Calculated properties

Crystal & Symmetry & Case & Theory & Remark & Result \\
\hline
monoclinic PdZn3 & C2/m & neutral Zn vacancy (V_Zn) (site 3 of 3), 32-atom cell & r2SCAN+rVV10 & - & electronic DOS in a window of about ±0.4 eV centered on the Fermi energy 0.294 states/eV per atom \\
monoclinic FeSeO3F & P21/c & neutral Se vacancy (V_Se), 48-atom cell & hybrid DFT (HSE06) & not the ground state & calculated E_gap (HOMO-LUMO) 0.852 eV; M_tot per cell 38 μ_B; highest spin magnetic moment among all atomic sites 4.203 μ_B \\
Ga6Al2N5P3 & Pm & neutral Ga vacancy (site 2 of 6), 32-atom cell, from the pure elements & MACE-MPA-0 (machine-learned potential) & - & ΔE_f 3.62 eV \\
CsCl-type OsAl & - & (110) facet, 12.7 Å film & DFT (r2SCAN) & - & mean nearest-neighbour distance 2.581 Å; slab thickness between the outermost nuclei 10.64 Å; minimum interatomic distance 2.567 Å \\
Ba2La2Si3Ge & Cm & - & MACE-MPA-0 (machine-learned potential) & - & transverse sound velocity v_t of the polycrystalline aggregate 2.234 km s⁻¹; Θ_D (elastic) 239.7 K \\
ZrS2Br2 & - & Sb incorporated on the S sublattice (Sb_S) (site 1 of 2) in a sheet, 25% Sb & hybrid DFT (HSE06) & doubtful & EA 4.99 eV \\
orthorhombic ScHf3Pt2 & Pmc21 & (010) facet, 8.1 Å film & BLYP & doubtful: it includes the strain energy of another functional's geometry & specific surface energy 1.41 J m⁻² \\
orthorhombic CaScHf2N4 & Imma & (110) facet, 9.1 Å film & DFT (LDA) & - & electronic DOS in a window of about ±0.2 eV centered on the Fermi energy 0.146 states/eV per atom \\
IrRhZnGa & F-43m & (110) surface, 4.2 Å film & DFT (r2SCAN) & - & mean nearest-neighbour distance 2.581 Å; slab thickness between the outermost nuclei 2.502 Å; minimum interatomic distance 2.560 Å \\
cubic WRu2Zn & Fm-3m & (110) facet, 4.3 Å film & DFT-PBEsol & - & E_vac − E_F 4.94 eV \\
PbGe2Se2Te & Cm & - & DFT-PBEsol & - & V/N 25.5 Å^3/atom \\
orthorhombic Ca2Pt3CuAs4 & C222 & Si incorporated on the As sublattice (Si_As) (site 2 of 3), 1 in 12 & DFT (r2SCAN) & - & electronic DOS in a window of about ±0.4 eV centered on the Fermi energy 0.337 states/eV per atom \\